cobalt [P6<sub>3</sub>/mmc, #194], cleavage through a sheet of interstitial H in the (0001) plane, 6.37 H atoms/nm² (1 per 3 primitive surface cells), charge-neutral supercell, cleaved between atomic layers 1.98 Å apart; DFT-PBEsol; largest atomic magnetic moment (at a rigid opening of 0.25 Å) 1.64 μB; largest atomic magnetic moment (at a rigid opening of 0.45 Å) 1.69 μB; largest atomic magnetic moment (at a rigid opening of 0.52 Å) 1.70 μB; largest atomic magnetic moment (at a rigid opening of 0.65 Å) 1.72 μB; largest atomic magnetic moment (at a rigid opening of 0.9 Å) 1.74 μB; largest atomic magnetic moment (at a rigid opening of 1.4 Å) 1.76 μB
cobalt monosilicide [P2<sub>1</sub>3, #198], free-standing 0.75 nm diameter [111] nanowire, wire stoichiometry Co<sub>16</sub>Si<sub>16</sub>, 32 atoms in the 1D unit cell; DFT-r2SCAN (remark: partly reconstructed from the ideal cut; a lower magnetic state may have been missed; magnetic here, unlike the bulk, perhaps spuriously); largest atomic magnetic moment 1.84 μB; lowest atomic magnetic moment (negative if opposed to the largest) -0.06 μB; net sum of the atomic magnetic moments (per 32-atom cell) 14.38 μB
metallic rhodium [Fm-3m, #225], free-standing 1.1 nm thick (111) film, slab of 5 atomic layers, ordered H adlayer (8 atoms/nm²) on the top surface; RPBE on rescaled r2SCAN geometries (remark: functionals differ widely on its moments); largest atomic magnetic moment 0.00 μB